At the r²SCAN level, LaMg₆Zn₄ in P-6m2 shows a total magnetic moment per atom of 0.00 Bohr magnetons per atom.
According to r2SCAN+rVV10, La₂MgSb₄ in P-4m2 has a total magnetic moment per atom of 0.00 Bohr magnetons per atom.
According to r2SCAN+rVV10, Dy₂(CN₂)NCl in Cmmm (remark: 4f moments left out) has a total magnetic moment per atom of 0.00 Bohr magnetons per atom.
At the r2SCAN+rVV10 level, CsYCdSe₃ in Cmcm shows a total magnetic moment per atom of 0.00 Bohr magnetons per atom.
At the r2SCAN+rVV10 level, Pd₅SnSe₂ in I4/mmm shows a total magnetic moment per atom of 0.00 Bohr magnetons per atom.
According to r²SCAN, Ti₄MoCo₃ in P4/mmm (remark: the magnetic order is undecided) has a total magnetic moment per atom of 0.26 Bohr magnetons per atom.
At the HSE06 level, roquesite (CuInS₂) shows a total magnetic moment per atom of 0.00 Bohr magnetons per atom.
At the r²SCAN level, Ba₄CaZr₅O₁₅ in P4/mmm shows a total magnetic moment per atom of 0.00 Bohr magnetons per atom.
At the r²SCAN level, Ra₄ZrRu₃O₁₂ in R-3m shows a total magnetic moment per atom of 0.00 Bohr magnetons per atom.
At the HSEsol level, Ba₄Ga₆O₁₃ in Iba2 shows a total magnetic moment per atom of 0.00 Bohr magnetons per atom.
According to r2SCAN+rVV10, Hf₂TcIn in Fm-3m has a total magnetic moment per atom of 0.00 Bohr magnetons per atom.
At the r2SCAN+rVV10 level, ThTi2O6 in C2/m shows a total magnetic moment per atom of 0.00 Bohr magnetons per atom.
At the r²SCAN level, Cu₂MnTe₂ in P-3m1 shows a total magnetic moment per atom of 0.00 Bohr magnetons per atom.
According to r²SCAN, YPd₅P in P4/mmm has a total magnetic moment per atom of 0.00 Bohr magnetons per atom.
At the r²SCAN level, YThPd₂ in Pmc2₁ shows a total magnetic moment per atom of 0.00 Bohr magnetons per atom.
According to r2SCAN+rVV10, Sc2Ta3Ge4 in P21/c has a total magnetic moment per atom of 0.00 Bohr magnetons per atom.